DFT results

As measured, bulk InP (F-43m) has a band gap of 1.35 eV (300 K). The (110) surface of zinc-blende InP [F-43m] (10.4 Å film) was studied in HSE06@PBE, where its theoretical VBM–CBM gap equals 1.63 eV.
CuGaIBr3 [Cm] was studied in vdW-DF-cx (remark: doubtful: the cell and its end members may not have kept one structure), where its formation energy referenced to the C2/m phases of CuGaBr4 and CuGaI4 equals 14.35 meV/atom.
ordered PbSnSTe0.25Se0.75 [R3m] was studied in PBEsol, where its formation energy referenced to the R3m phases of PbSnSSe and PbSnSTe equals 7.654 meV/atom.
Substitutional antimony (Sb_{Te}) in t-Te (1 out of 27) was studied in PBE+D3 (remark: doubtful), where its energy of substitution equals -0.07 eV.